First-principles data

compound & space group & theory & result \\
\hline
Mo1 Ta4 W1 & P4/mmm & PBEsol with spin–orbit coupling & resistivity at 300 K (a) 9.7 μΩ cm; resistivity at 300 K (c) 19 μΩ cm \\
FeRh4Si2 & R-3m & DFT (PBEsol) & resistivity at 300 K (a) 9.4 μΩ cm; resistivity at 300 K (c) 12 μΩ cm \\
La1 Mg2 Pd1 & Cmcm & DFT (r2SCAN) & resistivity at 300 K (a) 27 μΩ cm; resistivity at 300 K (b) 95 μΩ cm; resistivity at 300 K (c) 43 μΩ cm \\
NiAs-type scandium monotelluride & - & DFT (r2SCAN) & resistivity at 300 K (a) 61 μΩ cm; resistivity at 300 K (c) 28 μΩ cm \\
Nb2CTeS & P3m1 & PBEsol with spin–orbit coupling & resistivity at 300 K (a) 74 μΩ cm; resistivity at 300 K (c) 380 μΩ cm \\
LiRh2Si2 & P4/mbm & DFT (r2SCAN) & resistivity at 300 K (a) 25 μΩ cm; resistivity at 300 K (c) 26 μΩ cm \\
Mn1 Ni5 & Cmmm & DFT (PBEsol) & resistivity at 300 K (a) 5.0 μΩ cm; resistivity at 300 K (b) 7.0 μΩ cm; resistivity at 300 K (c) 7.1 μΩ cm \\
Ta3AlC2 & P63/mmc & DFT (r2SCAN) & resistivity at 300 K (a) 23 μΩ cm; resistivity at 300 K (c) 35 μΩ cm \\